When a neutral vacancy on the zinc sublattice (site 1 of 2) in ordered Mg₀.₃₇₅Cd₀.₃₇₅Zn₀.₂₅S (space group No. 81) (32-atom supercell, referenced to the pure elements) is calculated with DFT (r2SCAN), the formation energy E_f is 5.0 eV. We ran DFT (r2SCAN) on a neutral vacancy on the palladium sublattice (site 3 of 3) in Pd₅Au₂Ag (space group No. 55) (32-atom supercell, referenced to the pure elements) and found that its formation energy E_f is 1.1 eV. When a neutral F interstitial in SrCu3O4 (space group Pm-3n) (32-atom cell, from the pure elements) is calculated with hybrid DFT (HSE06) (remark: doubtful: it includes the strain energy of another functional's geometry), the formation energy E_f is 0.0 eV. We ran r2SCAN+D3(BJ)-ATM on a neutral vacancy on the zirconium sublattice in Zr₄ZnGa (space group No. 124) (24-atom supercell, referenced to the pure elements) (remark: doubtful: it includes the strain energy of another functional's geometry) and found that its formation energy E_f is 3.5 eV. When a neutral vacancy on the chlorine sublattice (site 2 of 3) in rubidium copper trichloride (space group No. 15) (40-atom supercell, referenced to the pure elements) is calculated with DFT (r2SCAN), the formation energy E_f is 1.3 eV. When a neutral boron interstitial in BaZnIn₃ (space group No. 107) (25-atom supercell, referenced to the pure elements) is calculated with r2SCAN+SOC (remark: doubtful: it includes the strain energy of another functional's geometry), the formation energy E_f is 2.7 eV. When a neutral vacancy on the antimony sublattice (site 1 of 3) in InGa₅As₃Sb₃ (space group No. 25) (24-atom supercell, referenced to the pure elements) is calculated with hybrid DFT (HSE06) (remark: doubtful: it includes the strain energy of another functional's geometry), the formation energy E_f is 2.3 eV. When a neutral Al-on-Ga antisite (site 2 of 4) in Ga4Al2As5Sb (space group P1) (24-atom cell, from the pure elements) is calculated with hybrid DFT (HSE06) (remark: doubtful: it includes the strain energy of another functional's geometry), the formation energy E_f is -0.3 eV. We ran DFT (r2SCAN) on a neutral vacancy on the palladium sublattice (site 1 of 3) in CaPd₆Cu₆ (space group No. 12) (26-atom supercell, referenced to the pure elements) and found that its formation energy E_f is 1.4 eV. When a neutral vacancy on the potassium sublattice (6-fold site) in K₃CrH₆ (space group No. 225) (40-atom supercell, referenced to the pure elements) is calculated with DFT-PBEsol, the formation energy E_f is 2.2 eV. We ran PET-MAD-S 1.6 (machine-learned potential) on a neutral Mg interstitial in BaMg4In8 (space group C2/m) (26-atom cell, from the pure elements) and found that its formation energy E_f is 1.0 eV. When a neutral vacancy on the selenium sublattice (next to 3 Ca, 1 Ge and 2 Sn) in ordered CaSn₀.₅Ge₀.₅Se₂ (space group No. 10) (32-atom supercell, referenced to the pure elements) is calculated with PET-OMat-S (machine-learned potential), the formation energy E_f is 2.8 eV. When a neutral vacancy on the copper sublattice (site 1 of 2) in Cu₃SbTe₄ (space group No. 121) (40-atom supercell, referenced to the pure elements) is calculated with DFT-PBEsol, the formation energy E_f is 0.3 eV. When a neutral hydrogen interstitial in SrRhF₆ (space group No. 166) (24-atom supercell, referenced to the pure elements) is calculated with DFT (r2SCAN) (remark: doubtful: the reference from which the result counts may be unsound), the formation energy E_f is -0.7 eV. We ran r2SCAN+rVV10 on a neutral native gallium interstitial in CaTi₂Ga₄ (space group No. 139) (28-atom supercell, referenced to the pure elements) and found that its formation energy E_f is 2.6 eV. When a neutral vacancy on the rhodium sublattice (4-fold site) in MnRh₆SiAs₃ (space group No. 187) (33-atom supercell, referenced to the pure elements) is calculated with r2SCAN+rVV10 (remark: doubtful: it includes the strain energy of another functional's geometry), the formation energy E_f is 1.6 eV.